Computed values

According to PBEsol, Zr₂CO (space group #160) has a C13 of 113.5 GPa, a C33 of 433.9 GPa, a C44 of 84.94 GPa, a direction-averaged Drude plasma frequency of 2.617 eV, an unscreened plasma energy in the basal plane of 2.857 eV and an ωp ∥ c of 2.052 eV. At the HSE03+SOC level, NaBiSn2O6 (space group R3) shows a C13 of 72.42 GPa, a C33 of 194.6 GPa, a C44 of 70.71 GPa, a Poisson's ratio (Voigt–Reuss–Hill average) of 0.273, a vL (polycrystal) of 5.543 km/s and a shear sound speed (polycrystalline) of 3.098 km/s. According to PBEsol, B₅Bi₂As₂Sb (space group #160) has a C13 of 36.63 GPa, a C33 of 250.7 GPa, a C44 of 75.40 GPa, a Poisson's ratio (Voigt–Reuss–Hill average) of 0.182, a vL (polycrystal) of 5.463 km/s and a shear sound speed (polycrystalline) of 3.407 km/s. According to PBEsol, Sr₂CaAl (space group #123) has a C13 of 16.07 GPa, a C33 of 26.28 GPa, a C44 of 18.49 GPa, a direction-averaged Drude plasma frequency of 3.125 eV, an unscreened plasma energy in the basal plane of 3.164 eV and an ωp ∥ c of 3.047 eV. At the PBEsol level, CsScS₂ (space group #164) shows a C13 of 24.53 GPa, a C33 of 120.3 GPa, a C44 of 24.20 GPa, a Poisson's ratio (Voigt–Reuss–Hill average) of 0.260, a vL (polycrystal) of 4.705 km/s and a shear sound speed (polycrystalline) of 2.680 km/s. According to PBEsol, Sr3Sc2O6 (space group I4/mmm) has a C13 of 65.04 GPa, a C33 of 184.4 GPa, a C44 of 47.85 GPa, a Poisson's ratio (Voigt–Reuss–Hill average) of 0.297, a vL (polycrystal) of 6.307 km/s and a shear sound speed (polycrystalline) of 3.386 km/s. At the PBEsol level, Mg₆ZnS₂Se₅ (space group #160) shows a C13 of 35.00 GPa, a C33 of 87.82 GPa, a C44 of 14.23 GPa, a Poisson's ratio (Voigt–Reuss–Hill average) of 0.352, a vL (polycrystal) of 4.811 km/s and a shear sound speed (polycrystalline) of 2.301 km/s. At the PBEsol level, NbPdS2 (space group R-3m) shows a C13 of 84.95 GPa, a C33 of 462.3 GPa, a C44 of 25.26 GPa, a direction-averaged Drude plasma frequency of 3.483 eV, an unscreened plasma energy in the basal plane of 3.996 eV and an orientationally averaged ρλ figure of merit of 23.08 10⁻¹⁶ Ω m². At the PBEsol level, ZrAuCu (space group #187) shows a C13 of 102.2 GPa, a C33 of 182.8 GPa, a C44 of 48.92 GPa, a direction-averaged Drude plasma frequency of 5.128 eV, an unscreened plasma energy in the basal plane of 4.698 eV and an ωp ∥ c of 5.894 eV. According to BEEF-vdW, BaSrCu₂S₂F₂ (space group #99) has a C13 of 41.31 GPa, a C33 of 83.32 GPa, a C44 of 31.17 GPa, a Poisson's ratio (Voigt–Reuss–Hill average) of 0.292, a vL (polycrystal) of 4.291 km/s and a shear sound speed (polycrystalline) of 2.326 km/s. At the HSE06 level, InVO₂ (space group #166) shows a C13 of 77.48 GPa, a C33 of 395.3 GPa, a C44 of 44.69 GPa, a maximum local spin moment of 1.670 μ_B, a Poisson's ratio (Voigt–Reuss–Hill average) of 0.354 and a vL (polycrystal) of 5.799 km/s. At the GAM level, BaMgTl₂Cl₆ (space group #148) shows a C13 of 16.18 GPa, a C33 of 28.19 GPa, a C44 of 7.83 GPa, a Poisson's ratio (Voigt–Reuss–Hill average) of 0.351, a vL (polycrystal) of 2.858 km/s and a shear sound speed (polycrystalline) of 1.370 km/s. According to PBEsol, HfRhPtMg (space group #119) has a C13 of 160.6 GPa, a C33 of 229.6 GPa, a C44 of 90.55 GPa, a direction-averaged Drude plasma frequency of 4.903 eV, an orientationally averaged ρλ figure of merit of 14.88 10⁻¹⁶ Ω m² and a ρ0 × λ (∥ c) of 6.322 10⁻¹⁶ Ω m². At the PBEsol level, TiGa₂Al (space group #119) shows a C13 of 48.24 GPa, a C33 of 222.3 GPa, a C44 of 86.50 GPa, a direction-averaged Drude plasma frequency of 4.540 eV, an unscreened plasma energy in the basal plane of 4.716 eV and an ωp ∥ c of 4.167 eV. At the PBEsol level, VMoC₂ (space group #160) shows a C13 of 221.3 GPa, a C33 of 669.3 GPa, a C44 of 220.4 GPa, a direction-averaged Drude plasma frequency of 4.454 eV, an unscreened plasma energy in the basal plane of 4.088 eV and an ωp ∥ c of 5.108 eV. According to PBEsol, TaAuPtPd (space group #119) has a C13 of 209.5 GPa, a C33 of 337.7 GPa, a C44 of 118.6 GPa, a direction-averaged Drude plasma frequency of 3.753 eV, an unscreened plasma energy in the basal plane of 4.199 eV and an ωp ∥ c of 2.643 eV. According to PBEsol, LiAcPb₂Se₄ (space group #139) has a C13 of 14.57 GPa, a C33 of 96.81 GPa, a C44 of 12.97 GPa, a Poisson's ratio (Voigt–Reuss–Hill average) of 0.285, a vL (polycrystal) of 3.376 km/s and a shear sound speed (polycrystalline) of 1.851 km/s. At the optB88-vdW level, Sn3SeS5 (space group R3) shows a C13 of 17.50 GPa, a C33 of 31.06 GPa, a C44 of 10.92 GPa and a Poisson's ratio (Voigt–Reuss–Hill average) of 0.255. At the PBEsol level, CuAuAgIn (space group #119) shows a C13 of 115.5 GPa, a C33 of 155.4 GPa, a C44 of 44.52 GPa and a Poisson's ratio (Voigt–Reuss–Hill average) of 0.396. According to PBEsol, Y₃NO₃ (space group #166) has a C13 of 97.28 GPa, a C33 of 230.7 GPa, a C44 of 52.34 GPa, a Poisson's ratio (Voigt–Reuss–Hill average) of 0.339, a vL (polycrystal) of 6.445 km/s and a shear sound speed (polycrystalline) of 3.179 km/s. According to PBEsol, NbRu₂Pt (space group #123) has a C13 of 227.2 GPa, a C33 of 441.2 GPa, a C44 of 228.2 GPa, a Poisson's ratio (Voigt–Reuss–Hill average) of 0.256, a vL (polycrystal) of 6.166 km/s and a shear sound speed (polycrystalline) of 3.530 km/s. At the PBEsol level, CsLiZnTe₂ (space group #156) shows a C13 of 13.59 GPa, a C33 of 52.93 GPa, a C44 of 15.91 GPa, a Poisson's ratio (Voigt–Reuss–Hill average) of 0.261, a vL (polycrystal) of 3.028 km/s and a shear sound speed (polycrystalline) of 1.722 km/s. According to PBEsol, Ta₂WNi (space group #123) has a C13 of 166.7 GPa, a C33 of 350.9 GPa, a C44 of 55.75 GPa, a Poisson's ratio (Voigt–Reuss–Hill average) of 0.372, a vL (polycrystal) of 4.478 km/s and a shear sound speed (polycrystalline) of 2.022 km/s. At the LDA level, InSiS3 (space group P-31m) shows a C13 of 10.32 GPa, a C33 of 32.40 GPa, a C44 of 6.88 GPa and a Poisson's ratio (Voigt–Reuss–Hill average) of 0.270.